DFT results

formula, space group, system, functional, result
ordered TiGa₀.₅Al₀.₅, #65, (100)-plane biaxial strain: -0.75%, DFT-PBEsol, "density of states N(E) averaged over approximately E_F ± 0.2 eV 0.833 states/eV per atom; average electron speed at the Fermi level 3.283 10⁵ m/s; elastic strain energy 1.807 meV/atom; average in-plane normal stress (+ tensile, − compressive) -1.825 GPa"
Hf2MoN3, Immm, at 12 GPa, SCAN, density of states N(E) averaged over approximately E_F ± 0.2 eV 0.332 states/eV per atom